GaP (P-6m2), at 1.5 GPa | vdW-DF-cx (remark: doubtful: it includes the strain energy of another functional's geometry) | enthalpy relative to the P63/mmc phase -44.52 meV/atom
GaN, at 1.5 GPa | DFT-PBE (remark: doubtful: it includes the strain energy of another functional's geometry) | enthalpy relative to the P63/mmc phase -409.5 meV/atom
B3 HfN, at 5 GPa | PET-MAD-S 1.6 (machine-learned potential) | enthalpy relative to the P63/mmc phase 344.2 meV/atom
IRb (P6_3/mmc), at 1 GPa, started as wurtzite | DFT-PBE | enthalpy relative to the P63/mmc phase 89.64 meV/atom